Computed values

compound; symmetry; functional; result
ZnMnSiO5; P-1; r2SCAN+U; V/N 10.3 A^3/atom
K2BiNpS4; P2/m; r2SCAN+rVV10; ΔHf -1.45 eV/atom